crystal	space group	case	functional	remark	result	experimental value
VWNb2O8	Cmmm, no. 65	-	HSE06 hybrid DFT	not the ground state; doubtful	formation enthalpy -2.48 eV per atom	-
HgTiS2	R-3m, no. 166	-	vdW-DF-cx	doubtful: it relaxed to a cell whose proportions differ from the given one's by over 8%	volume per atom 19.6 A^3/atom	-
K4Cu2AsSb	Amm2	-3% uniaxial strain along [100]	PET-OMAD-S (machine-learned potential)	-	volume per atom 28.9 A^3/atom	-
Ga2MgTe4	Fmm2, no. 42	-	HSE06 hybrid DFT	-	strong-absorption onset (α = 10 μm⁻¹) 2.454 eV; reflectance at 589 nm 27.09 %; real refractive index (589 nm) 3.152; 589 nm extinction coefficient 0.236; real refractive index (193 nm) 2.157; 193 nm extinction coefficient 2.505	-
NiIrFe4Si2	P-4m2, no. 115	-	DFT (PBEsol)	-	N(E) within ~0.2 eV of EF 0.798 states/eV per atom; spin polarization P close to the Fermi level -39.51 %; maximum local spin moment 2.608 μB; magnetocrystalline anisotropy energy (positive for an easy axis) 0.072 meV atom⁻¹; magnetocrystalline anisotropy energy per unit volume (positive values favor an easy axis) 1.019 MJ/m³; orbital part of the moment on the most strongly magnetic element 0.039 μB	-
rock-salt gallium telluride	-	at a pressure of 6 GPa	r2SCAN meta-GGA	-	cell parameter a 5.689 angstrom; D_calc 7.120 g cm⁻³; average nearest-neighbor distance 2.844 angstrom; distance from gallium to the closest atom in its first coordination shell 2.844 angstrom; maximum first-shell Ga–neighbour separation r_max 2.844 angstrom; dilatation ΔV/V -8.536 %	GaTe (monoclinic, C2/m) at ambient pressure: density 5.44 g/cm³
AlAg6Co	P4/mmm, no. 123	lattice fixed to that of CoPt6Al	PBEsol+DMFT	-	largest local d moment surviving at long times in the paramagnet 1.761 μB; largest instantaneous d-shell magnetic moment 1.895 μB	-
GaRuCl6	R-3, no. 148	+1.5% biaxial strain parallel to (0001)	DFT (PBEsol)	-	net spin moment 0.12 μ_B/atom	-
GaIn8Si	P1, no. 1	-	DFT (PBEsol)	-	cell parameter a 5.777 angstrom; unit cell dimension b 5.902 angstrom; c lattice constant 7.833 angstrom; D_calc 7.029 g cm⁻³; average nearest-neighbor distance 2.888 angstrom	-
Al5Co2	P6_3/mmc, no. 194	+1.6% biaxial strain parallel to (11-20)	DFT (PBEsol)	-	calculated band gap Eg 0.00 eV	-
Pd6TaMg	P4/mmm, no. 123	-	DFT (PBEsol)	-	cell parameter a 3.918 angstrom; c lattice constant 7.769 angstrom; D_calc 11.75 g cm⁻³; average nearest-neighbor distance 2.734 angstrom	-
IrCoSi4	P4/mmm, no. 123	-	r2SCAN meta-GGA	-	lowest zone-centre optic mode frequency (negative when imaginary) 139.5 cm^-1	-